amorphous indium-zinc oxide (5:1 In:Zn), In atom (bonded to 5 O; 3.26 Å from the defect) at interstitial H (charge +1; as a hydroxyl; nearest metals In at 2.4 Å, In at 2.5 Å, In at 2.6 Å, In at 2.8 Å and In at 3.3 Å) by r²SCAN (remark: not checked against measurements; a learned potential made the glass; without the cell's charged background, about 0.2 eV higher per unit of positive charge; with the core hole its sign may differ) → initial-state In 1s binding-energy shift (relative to its element's mean in the defect-free film) -0.16 eV, initial-state In 1s binding-energy shift (relative to the same atom without the defect) -0.02 eV
C-substituted Pca2₁ HfO2, 3.12% of cation sites, stress-free, one quasi-random Hf31CO64 cell by r²SCAN+rVV10 → density 10.286 g/cm³, effective polar phonon frequency 316 cm-1
a-Al2O3 with 7.2 F/nm², reaction MoO2Cl2 → MoO2Cl* + Cl* at a full inhibitor layer of aniline (bound by aniline → aniline*; 0.9 per nm²), 1.11 nm² cell, gas at 10 Pa by transition-state theory on ωB97M-V//r²SCAN+rVV10 (remark: not checked against measurements; from a constrained structure, not a true saddle; in the adsorbed product the ligand only bridges to the surface; one patch of a glass that a learned potential made; the constraint may raise the top; the slab has a lower form; with estimated vibrations) → log10 of the reverse rate constant in s⁻¹ (400 °C) 11.0
gaseous MoBr5, name: molybdenum pentabromide by ωB97M-V//ωB97X-D3(BJ) (remark: not checked against measurements; unsure, as CCSD(T) disagrees; a ground state's spin is unsure) → adiabatic ionization energy 9.10 eV
a-In–Ga–Zn–O with cation ratio In:Ga:Zn = 2:1:2, In atom (bonded to 6 O; 2.67 Å from the defect) at interstitial H (charge +1; as a hydroxyl; nearest metals In at 2.6 Å, In at 2.7 Å, Zn at 2.7 Å, Zn at 2.8 Å and Zn at 3.0 Å) by LAK on r²SCAN geometries (remark: such values missed their lab check, which had only other elements; a learned potential made the glass) → quadrupole coupling C_Q of ¹¹⁵In 143 MHz
one added water molecule (whole or as two hydroxyls) in amorphous InGaZnO4 (cooled at 270 K/ps), at a site beside a void where it rests at charge 0 as two hydroxyls, with O bonded to Zn at 2.00 Å, Zn at 2.06 Å, Ga at 2.11 Å, and O bonded to Zn at 2.06 Å, In at 2.11 Å by HSE06 (relaxed in HSE06) (remark: a learned potential made the glass; not checked against measurements, and a related check on crystals missed; one site in one model) → energy as two hydroxyls less that as the whole molecule -0.16 eV
reactant complex of the gas-phase reaction Al(CH3CH(CH3)O)(CH3)2 + Si(OOH)(OSiH3)3 → Al(OOSi(OSiH3)3)(CH3CH(CH3)O)(CH3) + CH4, singlet; second reactant: a molecular model of a hydroperoxide; surface modeled: silica by ωB97X-D3(BJ) → H-C distance (bond that the reaction forms) 2.52 Å, H-C Mayer bond order (bond that the reaction forms) 0.02
SnCl4 on clean NiAl(110), coverage 1.08 per nm², intact by r²SCAN+rVV10 (remark: partly dissociated, with a bond stretched by over 18%; at best metastable, as a reacted form is lower in r2SCAN+rVV10) → shortest bond from adsorbate Sn to surface Ni 2.61 Å, shortest bond from adsorbate Cl to surface Al 2.26 Å, largest change in Sn-Cl bond length on adsorption 0.613 Å
BHF(ads) on Ir(211) by rev-vdW-DF2 (remark: this method missed its lab check; some starts fell apart, so it may be short-lived) → formation energy (against BH3(g), HF(g) and H2(g)) -2.72 eV
complexation reaction [Hf(HO2)(OH)3(H2O)2] + H2O2 ⇌ [Hf(HO2)2(OH)2(H2O)2] + H2O in aqueous medium, ligand, in any protonation state: peroxide by ωB97M-V/SMD//B3LYP-D4 with 12 explicit outer waters plus a DLPNO-CCSD(T) correction found without them (remark: not checked against measurements, and ωB97M-V/SMD's mean absolute error on binding constants is 1.8 log units) → log10 of the equilibrium constant at 25 °C 0.0
gas-phase dissociative electron attachment e⁻ + AsCl2(OtBu) → AsCl(OtBu) + Cl⁻ by B2GP-PLYP-D3(BJ)//ωB97X-D3(BJ) (remark: not checked against measurements) → thermochemical threshold energy at 0 K -0.24 eV
Si dangling bond (backed by two Si and one O) near the interface of SiO2 on Si(001) (model 3), 0.7 Å into the Si from interface 2, total charge 0, reaction: Si• + H2 → Si-H + H by LC-ωPBE (remark: one path at one site in one model; the released atom ends up bonded, not free; the same calculation in HSE06 missed its lab check) → forward barrier 0.76 eV, reverse barrier 0.75 eV, reaction energy (final less initial state) 0.00 eV
clean Ge-terminated Si(001)-(2×1), reaction P (adatom) + Ge (top layer) → P (top layer) + Ge (adatom) (an adatom's exchange into the top layer), 2.36 nm² cell by RPBE//r²SCAN+rVV10 (remark: not checked against measurements) → activation barrier 0.62 eV, reverse barrier 1.05 eV
gaseous Ti(CF3)Cl3⁻, doublet, anion of: trichloro(trifluoromethyl)titanium by ωB97X-D3(BJ) → zero-point energy 0.439 eV, lowest harmonic wavenumber 35 cm-1, highest harmonic wavenumber 1171 cm-1
gas-phase dissociative ionization e⁻ + Si(OH)3(OMe) → Si(OH)3 + OCH3⁺ (rearranged) + 2 e⁻ by ωB97M-V//ωB97X-D3(BJ) (remark: not checked against measurements) → thermochemical threshold energy at 0 K 12.50 eV
Sc-substituted wurtzite GaN (50% cation-site substitution), stress-free, one quasi-random Ga24Sc24N48 cell, single domain by r²SCAN+rVV10 (remark: this method missed its lab check) → piezoelectric constant d33 46.6 pm/V, piezoelectric constant d31 -16.1 pm/V, piezoelectric constant d15 -2.3 pm/V, piezoelectric constant d33,f of a clamped film (along c) 18.40 pm/V